Relaxed structures from a DFT study of a neutral Bi atom on Sb's site in clean InSb(110)

They can include metastable forms and reference structures, such as a clean host or a free molecule. Learned potentials proposed many of the starting structures, and made any amorphous part.

A slab (BiH12In54Sb53), relaxed in r2SCAN+rVV10 with the first 24 atoms held:
120
Lattice="13.8336 0 0 0 13.0424 0 0 0 32.5" pbc="T T F"
H 0 1.01 6
H 4.611 1.01 6
H 9.222 1.01 6
H 2.306 3.898 6.024
H 6.917 3.898 6.024
H 11.528 3.898 6.024
H 0 7.532 6
H 4.611 7.532 6
H 9.222 7.532 6
H 2.306 10.419 6.024
H 6.917 10.419 6.024
H 11.528 10.419 6.024
In 0 0 7.429
In 4.611 0 7.429
In 9.222 0 7.429
Sb 2.306 4.891 7.429
Sb 6.917 4.891 7.429
Sb 11.528 4.891 7.429
In 0 6.521 7.429
In 4.611 6.521 7.429
In 9.222 6.521 7.429
Sb 2.306 11.412 7.429
Sb 6.917 11.412 7.429
Sb 11.528 11.412 7.429
In 2.305 3.152 9.668
In 6.917 3.151 9.667
In 11.528 3.151 9.667
In 2.306 9.672 9.668
In 6.917 9.672 9.667
In 11.528 9.672 9.667
Sb 0 1.522 9.771
Sb 4.611 1.522 9.771
Sb 9.222 1.521 9.771
Sb 0 8.043 9.771
Sb 4.611 8.042 9.771
Sb 9.222 8.043 9.771
Sb 2.305 4.768 11.998
Sb 6.917 4.768 11.997
Sb 11.528 4.768 11.996
Sb 2.306 11.289 11.996
Sb 6.917 11.29 11.996
Sb 11.528 11.289 11.996
In 0 6.396 12.054
In 4.611 6.396 12.055
In 9.222 6.396 12.055
In 0 12.918 12.054
In 4.611 12.918 12.054
In 9.222 12.917 12.054
Sb 0 1.516 14.34
Sb 4.611 1.517 14.34
Sb 9.222 1.516 14.339
In 2.305 3.147 14.317
In 6.917 3.147 14.314
In 11.528 3.147 14.314
Sb 0 8.038 14.34
Sb 4.611 8.038 14.34
Sb 9.222 8.039 14.339
In 2.305 9.668 14.315
In 6.916 9.669 14.314
In 11.528 9.669 14.314
Sb 2.305 4.767 16.638
Sb 6.917 4.768 16.634
Sb 11.528 4.768 16.634
In 0 6.398 16.633
In 4.611 6.398 16.632
In 9.222 6.398 16.631
Sb 2.305 11.288 16.636
Sb 6.916 11.289 16.634
Sb 11.528 11.289 16.634
In 0 12.919 16.633
In 4.61 12.919 16.632
In 9.222 12.919 16.632
Sb 0 1.52 18.922
Sb 4.611 1.519 18.923
Sb 9.222 1.521 18.921
Sb -0.001 8.041 18.923
Sb 4.611 8.039 18.924
Sb 9.222 8.039 18.922
In 2.306 3.152 18.964
In 6.916 3.151 18.959
In 11.528 3.152 18.959
In 2.306 9.672 18.961
In 6.916 9.671 18.958
In 11.527 9.671 18.958
In 4.613 6.401 21.213
In 9.221 6.401 21.211
In 13.83 6.401 21.211
In 4.611 12.923 21.211
In 9.222 12.927 21.21
In 13.832 12.923 21.209
Sb 2.304 4.761 21.291
Sb 6.917 4.757 21.287
Sb 11.526 4.757 21.288
Sb 2.305 11.28 21.288
Sb 6.918 11.283 21.282
Sb 11.526 11.282 21.282
Sb 0.002 1.542 23.507
Sb 4.608 1.543 23.508
Sb 9.222 1.543 23.509
Sb 4.616 8.064 23.508
Sb 9.223 8.066 23.506
Sb 13.83 8.064 23.508
In 2.304 3.196 23.675
In 6.915 3.186 23.669
In 11.53 3.186 23.67
In 2.306 9.703 23.666
In 6.919 9.711 23.662
In 11.528 9.711 23.662
In 4.632 5.94 25.331
In 9.222 5.922 25.303
In 13.813 5.939 25.331
In 4.608 12.439 25.304
In 9.219 12.442 25.308
In 13.83 12.438 25.305
Sb 6.93 4.555 26.16
Sb 11.515 4.555 26.16
Sb 2.303 11.075 26.157
Sb 6.914 11.074 26.156
Sb 11.525 11.073 26.156
Bi 2.305 4.524 26.275

A slab (BiH12In54Sb53), relaxed in r2SCAN+rVV10 with the first 24 atoms held:
120
Lattice="13.8336 0 0 0 13.0424 0 0 0 32.5" pbc="T T F"
H 0 1.01 6
H 4.611 1.01 6
H 9.222 1.01 6
H 2.306 3.898 6.024
H 6.917 3.898 6.024
H 11.528 3.898 6.024
H 0 7.532 6
H 4.611 7.532 6
H 9.222 7.532 6
H 2.306 10.419 6.024
H 6.917 10.419 6.024
H 11.528 10.419 6.024
In 0 0 7.429
In 4.611 0 7.429
In 9.222 0 7.429
Sb 2.306 4.891 7.429
Sb 6.917 4.891 7.429
Sb 11.528 4.891 7.429
In 0 6.521 7.429
In 4.611 6.521 7.429
In 9.222 6.521 7.429
Sb 2.306 11.412 7.429
Sb 6.917 11.412 7.429
Sb 11.528 11.412 7.429
In 2.306 3.151 9.667
In 6.917 3.151 9.667
In 11.528 3.152 9.667
In 2.306 9.673 9.668
In 6.917 9.672 9.668
In 11.528 9.672 9.667
Sb 0 1.522 9.77
Sb 4.611 1.522 9.77
Sb 9.223 1.522 9.77
Sb 0 8.042 9.771
Sb 4.611 8.043 9.77
Sb 9.222 8.042 9.771
Sb 2.306 4.767 11.997
Sb 6.916 4.767 11.997
Sb 11.528 4.768 11.997
Sb 2.306 11.29 11.997
Sb 6.917 11.29 11.997
Sb 11.528 11.289 11.996
In 0.001 6.396 12.055
In 4.611 6.396 12.053
In 9.222 6.396 12.055
In 0 12.917 12.052
In 4.611 12.918 12.054
In 9.223 12.917 12.053
Sb 0 1.516 14.338
Sb 4.611 1.516 14.341
Sb 9.222 1.516 14.338
In 2.305 3.147 14.316
In 6.917 3.147 14.316
In 11.528 3.147 14.315
Sb 0.002 8.038 14.34
Sb 4.611 8.04 14.337
Sb 9.221 8.039 14.34
In 2.306 9.67 14.317
In 6.916 9.671 14.317
In 11.528 9.666 14.314
Sb 2.307 4.767 16.637
Sb 6.916 4.767 16.637
Sb 11.528 4.773 16.632
In 0.003 6.398 16.632
In 4.611 6.4 16.627
In 9.22 6.399 16.631
Sb 2.306 11.287 16.64
Sb 6.916 11.287 16.641
Sb 11.528 11.284 16.635
In 4.611 12.918 16.633
In 9.223 12.916 16.628
In 13.832 12.916 16.628
Sb 4.611 1.519 18.924
Sb 9.23 1.521 18.914
Sb 13.826 1.522 18.914
Sb 0 8.04 18.924
Sb 4.611 8.036 18.923
Sb 9.222 8.04 18.925
In 2.302 3.146 18.959
In 6.921 3.145 18.959
In 11.528 3.161 18.958
In 2.307 9.669 18.967
In 6.916 9.668 18.966
In 11.528 9.671 18.962
In 0.002 6.407 21.215
In 4.611 6.379 21.199
In 9.219 6.407 21.216
In 4.612 12.925 21.214
In 9.23 12.926 21.201
In 13.825 12.926 21.2
Sb 2.298 4.751 21.287
Sb 6.923 4.751 21.286
Sb 11.527 4.768 21.287
Sb 2.3 11.289 21.287
Sb 6.923 11.289 21.287
Sb 11.528 11.274 21.292
Sb 4.61 1.544 23.511
Sb 9.228 1.544 23.499
Sb 13.827 1.543 23.499
Sb 9.228 8.06 23.525
Sb 13.829 8.059 23.524
Bi 4.611 8.073 23.552
In 2.3 3.181 23.669
In 6.921 3.181 23.669
In 11.528 3.194 23.666
In 11.529 9.706 23.68
In 2.256 9.756 23.692
In 6.966 9.755 23.692
In 0.002 5.914 25.325
In 9.218 5.914 25.325
In 4.608 12.455 25.325
In 9.228 12.467 25.325
In 13.821 12.467 25.325
In 4.611 5.865 25.378
Sb 2.281 4.508 26.182
Sb 6.939 4.508 26.182
Sb 11.527 4.547 26.165
Sb 2.291 11.11 26.189
Sb 6.926 11.11 26.188
Sb 11.525 11.083 26.168

A slab (BiH12In54Sb53), relaxed in r2SCAN+rVV10 with the first 24 atoms held:
120
Lattice="13.8336 0 0 0 13.0424 0 0 0 32.5" pbc="T T F"
H 0 1.01 6
H 4.611 1.01 6
H 9.222 1.01 6
H 2.306 3.898 6.024
H 6.917 3.898 6.024
H 11.528 3.898 6.024
H 0 7.532 6
H 4.611 7.532 6
H 9.222 7.532 6
H 2.306 10.419 6.024
H 6.917 10.419 6.024
H 11.528 10.419 6.024
In 0 0 7.429
In 4.611 0 7.429
In 9.222 0 7.429
Sb 2.306 4.891 7.429
Sb 6.917 4.891 7.429
Sb 11.528 4.891 7.429
In 0 6.521 7.429
In 4.611 6.521 7.429
In 9.222 6.521 7.429
Sb 2.306 11.412 7.429
Sb 6.917 11.412 7.429
Sb 11.528 11.412 7.429
In 2.306 3.15 9.665
In 6.916 3.151 9.667
In 11.528 3.151 9.667
In 2.306 9.673 9.668
In 6.917 9.672 9.667
In 11.527 9.672 9.668
Sb 0 1.521 9.771
Sb 4.611 1.521 9.771
Sb 9.222 1.522 9.771
Sb 0 8.044 9.77
Sb 4.611 8.043 9.77
Sb 9.222 8.042 9.771
Sb 2.306 4.769 11.991
Sb 6.915 4.768 11.996
Sb 11.529 4.767 11.996
Sb 2.306 11.289 11.998
Sb 6.917 11.289 11.997
Sb 11.528 11.289 11.997
In 0 6.397 12.054
In 4.611 6.398 12.054
In 9.222 6.393 12.053
In 0 12.918 12.056
In 4.612 12.918 12.056
In 9.222 12.918 12.055
Sb 0 1.516 14.342
Sb 4.611 1.517 14.342
Sb 9.222 1.522 14.338
In 2.305 3.148 14.308
In 6.915 3.149 14.316
In 11.53 3.149 14.316
Sb 0 8.037 14.341
Sb 4.611 8.038 14.341
Sb 9.222 8.033 14.339
In 2.305 9.668 14.316
In 6.919 9.665 14.313
In 11.526 9.665 14.313
Sb 2.306 4.769 16.627
Sb 6.918 4.768 16.638
Sb 11.527 4.768 16.638
In 4.613 6.398 16.635
In 9.222 6.401 16.636
In 13.832 6.398 16.635
Sb 2.305 11.288 16.637
Sb 6.925 11.286 16.632
Sb 11.52 11.287 16.632
In 4.617 12.909 16.629
In 9.222 12.926 16.63
In 13.827 12.91 16.629
Sb 4.62 1.507 18.92
Sb 9.222 1.52 18.926
Sb 13.825 1.508 18.92
In 2.306 3.122 18.927
Sb 9.222 8.041 18.93
Sb 4.617 8.05 18.92
Sb 13.827 8.05 18.92
In 6.916 3.151 18.963
In 11.528 3.152 18.963
In 2.306 9.674 18.965
In 6.921 9.68 18.964
In 11.523 9.681 18.963
In 4.646 6.432 21.219
In 9.222 6.398 21.216
In 13.797 6.431 21.218
In 0.002 12.925 21.219
In 4.608 12.926 21.219
In 9.222 12.926 21.216
Bi 2.305 4.739 21.321
Sb 6.922 4.756 21.293
Sb 11.521 4.755 21.293
Sb 2.306 11.28 21.293
Sb 6.916 11.283 21.297
Sb 11.528 11.283 21.297
Sb 4.619 1.526 23.535
Sb 9.222 1.543 23.517
Sb 13.824 1.525 23.534
Sb 4.619 8.077 23.526
Sb 9.222 8.065 23.514
Sb 13.825 8.077 23.525
In 6.916 3.187 23.678
In 11.528 3.186 23.678
In 2.306 9.711 23.676
In 6.925 9.718 23.686
In 11.52 9.718 23.686
In 2.305 3.143 23.767
In 0 5.927 25.32
In 4.61 5.927 25.321
In 9.222 5.924 25.316
In 4.618 12.423 25.334
In 13.821 12.423 25.334
In 9.22 12.451 25.329
Sb 2.305 4.583 26.215
Sb 6.916 4.56 26.166
Sb 11.528 4.558 26.167
Sb 2.303 11.066 26.175
Sb 6.929 11.07 26.187
Sb 11.512 11.069 26.187

A slab (BiH12In54Sb53), relaxed in r2SCAN+rVV10 with the first 24 atoms held:
120
Lattice="13.8336 0 0 0 13.0424 0 0 0 32.5" pbc="T T F"
H 0 1.01 6
H 4.611 1.01 6
H 9.222 1.01 6
H 2.306 3.898 6.024
H 6.917 3.898 6.024
H 11.528 3.898 6.024
H 0 7.532 6
H 4.611 7.532 6
H 9.222 7.532 6
H 2.306 10.419 6.024
H 6.917 10.419 6.024
H 11.528 10.419 6.024
In 0 0 7.429
In 4.611 0 7.429
In 9.222 0 7.429
Sb 2.306 4.891 7.429
Sb 6.917 4.891 7.429
Sb 11.528 4.891 7.429
In 0 6.521 7.429
In 4.611 6.521 7.429
In 9.222 6.521 7.429
Sb 2.306 11.412 7.429
Sb 6.917 11.412 7.429
Sb 11.528 11.412 7.429
In 2.305 3.152 9.668
In 6.917 3.151 9.668
In 11.528 3.152 9.668
In 2.305 9.674 9.669
In 6.917 9.674 9.668
In 11.528 9.67 9.666
Sb 0 1.522 9.771
Sb 4.611 1.521 9.771
Sb 9.223 1.521 9.771
Sb 0.001 8.043 9.77
Sb 4.611 8.045 9.767
Sb 9.221 8.043 9.77
Sb 2.306 4.768 11.998
Sb 6.916 4.768 11.998
Sb 11.528 4.773 11.995
In 4.611 6.398 12.047
Sb 2.306 11.289 11.999
Sb 6.917 11.289 11.999
Sb 11.528 11.284 11.996
In 0.002 6.398 12.055
In 9.221 6.398 12.055
In 4.611 12.918 12.056
In 9.225 12.914 12.053
In 13.831 12.914 12.052
Sb 4.611 1.517 14.342
Sb 9.231 1.517 14.335
Sb 13.825 1.516 14.335
In 2.299 3.139 14.312
In 6.923 3.139 14.312
In 11.528 3.157 14.315
Sb -0.001 8.039 14.343
Sb 4.611 8.041 14.33
Sb 9.223 8.039 14.342
In 2.303 9.67 14.32
In 6.918 9.67 14.32
In 11.528 9.671 14.321
Sb 2.296 4.754 16.634
Sb 6.927 4.754 16.634
Sb 11.528 4.77 16.641
In 0.001 6.4 16.635
In 4.611 6.363 16.592
In 9.222 6.4 16.634
Sb 2.298 11.301 16.634
Sb 6.923 11.301 16.634
Sb 11.527 11.289 16.644
In 4.61 12.922 16.637
In 9.228 12.93 16.633
In 13.827 12.929 16.633
Sb 4.611 1.521 18.93
Sb 9.224 1.522 18.932
Sb 13.832 1.522 18.931
Bi 4.611 8.037 18.933
Sb 9.229 8.036 18.931
Sb 13.826 8.037 18.931
In 2.306 3.152 18.971
In 6.917 3.152 18.97
In 11.528 3.156 18.97
In 2.264 9.708 18.972
In 6.959 9.708 18.972
In 11.528 9.67 18.969
In 0 6.403 21.223
In 9.22 6.402 21.224
In 4.611 12.931 21.223
In 9.229 12.936 21.23
In 13.825 12.937 21.228
Sb 2.295 4.744 21.309
Sb 6.926 4.744 21.309
Sb 11.527 4.76 21.3
In 4.61 6.37 21.274
Sb 2.298 11.297 21.307
Sb 6.924 11.297 21.307
Sb 11.528 11.283 21.294
Sb 4.61 1.544 23.526
Sb 9.232 1.54 23.537
Sb 13.823 1.54 23.536
Sb 0 8.067 23.519
Sb 4.611 8.068 23.546
Sb 9.222 8.067 23.52
In 2.297 3.177 23.692
In 6.924 3.177 23.692
In 11.528 3.196 23.689
In 2.303 9.712 23.68
In 6.919 9.711 23.681
In 11.528 9.711 23.676
In 0.003 5.928 25.325
In 4.61 5.923 25.341
In 9.219 5.929 25.326
In 4.608 12.441 25.324
In 9.224 12.434 25.331
In 13.827 12.434 25.331
Sb 2.302 4.555 26.179
Sb 6.919 4.556 26.177
Sb 11.528 4.569 26.177
Sb 2.304 11.073 26.177
Sb 6.913 11.074 26.176
Sb 11.526 11.061 26.177

A slab (BiH12In54Sb53), relaxed in r2SCAN+rVV10 with the first 24 atoms held:
120
Lattice="13.8336 0 0 0 13.0424 0 0 0 32.5" pbc="T T F"
H 0 1.01 6
H 4.611 1.01 6
H 9.222 1.01 6
H 2.306 3.898 6.024
H 6.917 3.898 6.024
H 11.528 3.898 6.024
H 0 7.532 6
H 4.611 7.532 6
H 9.222 7.532 6
H 2.306 10.419 6.024
H 6.917 10.419 6.024
H 11.528 10.419 6.024
In 0 0 7.429
In 4.611 0 7.429
In 9.222 0 7.429
Sb 2.306 4.891 7.429
Sb 6.917 4.891 7.429
Sb 11.528 4.891 7.429
In 0 6.521 7.429
In 4.611 6.521 7.429
In 9.222 6.521 7.429
Sb 2.306 11.412 7.429
Sb 6.917 11.412 7.429
Sb 11.528 11.412 7.429
In 2.3 3.146 9.664
In 6.922 3.146 9.664
In 11.528 3.158 9.67
In 2.304 9.673 9.67
In 6.919 9.673 9.67
In 11.528 9.675 9.671
Sb 4.611 1.522 9.771
Sb 9.229 1.523 9.768
Sb 13.827 1.523 9.768
Sb -0.001 8.043 9.772
Sb 4.611 8.045 9.767
Sb 9.223 8.043 9.772
Sb 2.296 4.756 11.996
Sb 6.926 4.756 11.996
Sb 11.528 4.77 12.003
In 4.611 6.366 12.024
Sb 2.299 11.303 11.992
Sb 6.924 11.303 11.992
Sb 11.528 11.289 12.003
In 0 6.398 12.057
In 9.222 6.398 12.058
In 4.611 12.922 12.058
In 9.229 12.927 12.056
In 13.827 12.927 12.055
Sb 4.611 1.517 14.347
Sb 9.225 1.517 14.349
Sb 13.831 1.516 14.35
In 2.304 3.145 14.323
In 6.917 3.146 14.323
In 11.528 3.151 14.324
Sb 9.229 8.035 14.348
Sb 13.826 8.035 14.348
In 2.262 9.706 14.323
In 6.96 9.707 14.323
In 11.528 9.668 14.323
Bi 4.612 8.04 14.358
Sb 11.528 4.769 16.647
In 0.001 6.399 16.645
In 9.222 6.399 16.644
Sb 11.528 11.289 16.645
In 4.611 12.922 16.643
Sb 2.296 4.753 16.654
Sb 6.927 4.753 16.654
In 4.611 6.363 16.694
Sb 2.298 11.302 16.656
Sb 6.924 11.302 16.657
In 9.229 12.93 16.651
In 13.826 12.93 16.652
Sb 4.611 1.519 18.937
Sb 9.231 1.52 18.947
Sb 13.825 1.521 18.947
Sb -0.001 8.04 18.936
Sb 9.223 8.04 18.937
In 2.3 3.144 18.982
In 6.922 3.143 18.982
In 11.528 3.162 18.979
Sb 4.611 8.04 18.956
In 2.304 9.672 18.974
In 6.918 9.671 18.974
In 11.528 9.673 18.971
In 0.001 6.405 21.228
In 4.61 6.406 21.246
In 9.22 6.404 21.229
In 4.611 12.923 21.225
In 9.225 12.919 21.231
In 13.83 12.919 21.23
Sb 2.305 4.76 21.304
Sb 6.915 4.76 21.303
Sb 11.527 4.766 21.306
Sb 2.306 11.279 21.302
Sb 6.917 11.279 21.302
Sb 11.528 11.273 21.304
Sb 4.611 1.543 23.523
Sb 9.223 1.542 23.526
Sb 13.832 1.541 23.526
Sb 0.002 8.064 23.528
Sb 4.611 8.065 23.544
Sb 9.22 8.065 23.528
In 2.304 3.185 23.684
In 6.917 3.185 23.683
In 11.528 3.187 23.684
In 2.306 9.711 23.686
In 6.917 9.711 23.686
In 11.529 9.705 23.687
In 0.001 5.92 25.328
In 4.61 5.917 25.337
In 9.221 5.921 25.328
In 4.606 12.444 25.327
In 9.221 12.443 25.329
In 13.831 12.442 25.329
Sb 2.303 4.548 26.178
Sb 6.918 4.551 26.175
Sb 11.528 4.555 26.176
Sb 2.303 11.077 26.179
Sb 6.914 11.081 26.176
Sb 11.527 11.074 26.178
